Formula, Space group, Theory, Remark, Orientationally averaged effective hole mass (harmonic average) [mₑ]
γ-trigermanium tetranitride, "Fd-3m, #227", DFT (PBEsol), doubtful, 0.935
monoclinic AlB3N4, "C2/m, #12", r²SCAN+rVV10, -, 1.309